DFT results

vdW-DF3-opt1 predicts that TaW3Al12 [Immm] has a N(E) within ~0.4 eV of E_F of 0.496 states/eV per atom.
GGA-PBEsol gives a (11-20)-oriented surface of Ag-Pd-Sn compound Ag2PdSn [P-6m2] (9.0 Å thick layer) a theoretical E_gap of 0.00 eV.
HISS+SOC predicts that the ordered InP0.5Sb0.5(010) surface [Cm] (10.9 Å thick layer) (remark: doubtful: it includes the strain energy of another functional's geometry) has a surface energy γ of 0.55 J/m^2.
r²SCAN gives Ge(As) (site 3 of 4) in AlIn2PAs2 [P3m1] (1 of 16 replaced) an a of 4.157 Å, a unit-cell parameter c of 20.56 Å, an average distance from the dopant site to its 4 nearest neighbors of 2.552 Å and a relative variation of the volume per atom of 0.050 %.
optB88-vdW predicts that neutral C(i) in lanthanum yttrium antimonide (La2YSb2) [P4/mbm] (supercell size: 30 atoms) has a N(E) within ~0.4 eV of E_F of 0.805 states/eV per atom.
r²SCAN gives the ordered Ta0.5Nb0.5W(110) surface [P4/mmm] (9.1 Å thick layer) a work function of 4.76 eV.
HSE predicts that a (111)-oriented surface of nickel zinc carbide (Ni6Zn2C) [Fm-3m] (12.5 Å thick layer) (remark: doubtful: it includes the strain energy of another functional's geometry) has a surface energy γ of 2.08 J/m^2.
MACE-MPA-0 (machine-learned potential) gives NiCu2AsS4 [I-42m] a K_0 of 60 GPa.
optB88-vdW predicts that the ferrous pyrophosphate(010) surface [C2/m] (4.0 Å thick layer) has a theoretical E_gap of 0.61 eV.
GGA-PBEsol gives neutral Ca(Sn) (next to 8 Ca and 2 Sn) in Ca-Mg-Sn compound Ca4MgSn3 [C2/c] (supercell size: 32 atoms) (remark: doubtful) a N(E) within ~0.4 eV of E_F of 0.304 states/eV per atom.
r²SCAN gives a (11-20)-oriented surface of magnesium beryllium phosphide (MgBe2P2) [P-3m1] (7.3 Å thick layer) a surface energy γ of 0.92 J/m^2.
GGA-PBEsol predicts that a (110)-oriented surface of lanthanum gold germanide (La2AuGe) [P4/mmm] (5.1 Å thick layer) has a surface energy γ of 0.81 J/m^2.
GGA-PBEsol gives La(Y) in Ca-Y-Pd-Al compound CaYPd4Al2 [P-6m2] (1 of 4 replaced) a N(E) within ~0.4 eV of E_F of 0.508 states/eV per atom.
HSE06+D3 predicts that barium lead oxide (BaPb3O4) [Pm] has a Pb–neighbour distance averaged over the 4 closest atoms of 2.349 Å and a Ba–neighbour distance averaged over the 4 closest atoms of 2.689 Å.
GGA-PBEsol gives Ag substituting for Cu (4-fold site) in La2PdCu3Al4 [C222] (1 in 9) an a of 6.064 Å, a unit-cell edge length b of 6.051 Å, a unit-cell parameter c of 10.15 Å, an average distance from the dopant site to its 4 nearest neighbors of 2.608 Å and a relative variation of the volume per atom of 0.924 %.
HSE gives the (100) surface of Ga3Al2P4Sb [Imm2] (7.9 Å film) an IP of 5.14 eV.